First-principles data

We ran GAM on a thin film exposing the (001) face of HfSnO4 (thickness: approx. 10 Å, indexing: ordered cell, substitution: S for outermost O) and found that its conduction band minimum below the vacuum level is 5.50 eV.
We ran HSE06 hybrid DFT on a (11-20)-oriented surface of CsLaTe2 in R3m, #160 (9.3 Å slab) and found that its conduction band minimum below the vacuum level is 2.25 eV.
When a (100)-oriented surface of Pb5Se2Te3 in Immm, #71 (8.9 Å slab) is calculated with r²SCAN+rVV10 (remark: doubtful: the cells may differ in a second way, such as a distortion that only some of them made, so their differences needn't come from the stated change), the conduction band minimum below the vacuum level is 3.72 eV.
When a (100)-oriented surface of FrNaH2 in P4/nmm, #129 (18.0 Å slab) is calculated with r2SCAN meta-GGA, the conduction band minimum below the vacuum level is 0.76 eV.